{"compound": "Nb₂CN (112̄0)", "space_group": "R3̄m, #166", "system": "6.3 Å thin film", "method": "GGA-PBE", "workfunction [eV]": 3.82}
{"compound": "delta′-Ti₂N (001)", "system": "8.8 Å thin film", "method": "LDA", "workfunction [eV]": 3.43}
{"compound": "KNi2Se2", "space_group": "I4/mmm", "system": "(100) surface, 3.9 Å film", "method": "LDA", "workfunction [eV]": 4.63}
{"compound": "NiCuAl2", "space_group": "P4/mmm", "system": "(110) surface, 6.2 Å film", "method": "GGA-PBEsol", "workfunction [eV]": 4.71}
{"compound": "CrTaO4", "space_group": "Cmmm", "system": "(010) surface, 9.8 Å film", "method": "GGA-PBEsol", "workfunction [eV]": 5.33}
{"compound": "WNbO₄ (010)", "space_group": "Cmmm, #65", "system": "10.7 Å thin film", "method": "GGA-PBE", "workfunction [eV]": 4.65}
{"compound": "Fe3Sn", "space_group": "P63/mmc", "system": "(0001) surface, 8.5 Å film", "method": "GGA-PBEsol", "workfunction [eV]": 4.66}
{"compound": "CoIrGeSi (100)", "space_group": "P2₁, #4", "system": "4.6 Å thin film", "method": "r2SCAN+rVV10", "remark": "doubtful", "workfunction [eV]": 4.73}
{"compound": "MoGeSi", "space_group": "I4mm", "system": "(110) surface, 11.6 Å film", "method": "GGA-PBEsol", "workfunction [eV]": 4.27}
{"compound": "TaS2", "system": "neutral S vacancy in a sheet, 36-atom cell", "method": "GGA-PBEsol", "remark": "doubtful", "workfunction [eV]": 5.15}
{"compound": "PtRu₂ (010)", "space_group": "Immm, #71", "system": "7.6 Å thin film", "method": "LDA+SOC", "workfunction [eV]": 5.34}
{"compound": "Ni₂GeSi (010)", "space_group": "Pmc2₁, #26", "system": "5.6 Å thin film", "method": "r2SCAN+rVV10", "workfunction [eV]": 4.49}